Simulation summary

Calculations on MnFeAlB2 [Amm2] with r2SCAN meta-GGA yield a mean Bader charge on manganese atoms of 0.11 e, a mean Bader charge on iron atoms of -0.10 e, a mean Bader charge on aluminum atoms of 1.74 e and a mean Bader charge on boron atoms of -0.87 e.
Calculations on CaCoIrGe2 [No. 119] with r2SCAN meta-GGA yield a mean Bader charge on calcium atoms of 1.42 e, a mean Bader charge on cobalt atoms of -0.06 e, a mean Bader charge on iridium atoms of -1.07 e and a mean Bader charge on germanium atoms of -0.14 e.
Calculations on Ni2RhTe4 [Imma] with r2SCAN meta-GGA yield a mean Bader charge on nickel atoms of 0.08 e, a mean Bader charge on rhodium atoms of -0.19 e and a mean Bader charge on tellurium atoms of 0.01 e.
Calculations on HgBr2 [No. 164] with r2SCAN+rVV10 yield a mean Bader charge on mercury atoms of 0.77 e and a mean Bader charge on bromine atoms of -0.38 e.
Calculations on Sr3Ag2Ga7 [No. 166] with r2SCAN meta-GGA yield a mean Bader charge on strontium atoms of 1.29 e, a mean Bader charge on silver atoms of -0.49 e and a mean Bader charge on gallium atoms of -0.41 e.
Calculations on Mg3BiSb [No. 156] with r2SCAN+rVV10 yield a mean Bader charge on magnesium atoms of 1.56 e, a mean Bader charge on bismuth atoms of -2.29 e and a mean Bader charge on antimony atoms of -2.38 e.
With r2SCAN+U, we obtain for Sr2SnVO6 [No. 14] a mean Bader charge on strontium atoms of 1.63 e, a mean Bader charge on tin atoms of 2.57 e, a mean Bader charge on vanadium atoms of 2.24 e and a mean Bader charge on oxygen atoms of -1.34 e.
With r2SCAN meta-GGA, we obtain for Ba3CaAl8 [No. 160] a mean Bader charge on barium atoms of 0.96 e, a mean Bader charge on calcium atoms of 1.31 e and a mean Bader charge on aluminum atoms of -0.52 e.
With r2SCAN+rVV10, we obtain for fcc Kr [No. 225] a mean Bader charge on krypton atoms of 0.00 e.
With r2SCAN meta-GGA, we obtain for Rb2SiH2F4 [No. 12] a mean Bader charge on rubidium atoms of 0.91 e, a mean Bader charge on silicon atoms of 3.22 e, a mean Bader charge on hydrogen atoms of -0.73 e and a mean Bader charge on fluorine atoms of -0.89 e.
Calculations on Pd3Ga [P4/mbm] with r2SCAN meta-GGA yield a mean Bader charge on palladium atoms of -0.24 e and a mean Bader charge on gallium atoms of 0.72 e.
Calculations on Ag3Zn2Ga [No. 63] with r2SCAN meta-GGA yield a mean Bader charge on silver atoms of -0.12 e, a mean Bader charge on zinc atoms of 0.12 e and a mean Bader charge on gallium atoms of 0.13 e.
With r2SCAN+rVV10, we obtain for Ba6GeP2 [No. 12] a mean Bader charge on barium atoms of 1.03 e, a mean Bader charge on germanium atoms of -2.28 e and a mean Bader charge on phosphorus atoms of -1.96 e.
Calculations on Sc3Zr [No. 194] with r2SCAN meta-GGA yield a mean Bader charge on scandium atoms of 0.81 e and a mean Bader charge on zirconium atoms of -2.43 e.
Calculations on CaMnCuC [No. 129] with r2SCAN meta-GGA yield a mean Bader charge on calcium atoms of 1.37 e, a mean Bader charge on manganese atoms of 0.78 e, a mean Bader charge on copper atoms of -0.55 e and a mean Bader charge on carbon atoms of -1.61 e.
With r2SCAN meta-GGA, we obtain for Li2CaTiO4 [No. 121] a mean Bader charge on lithium atoms of 0.89 e, a mean Bader charge on calcium atoms of 1.59 e, a mean Bader charge on titanium atoms of 2.20 e and a mean Bader charge on oxygen atoms of -1.39 e.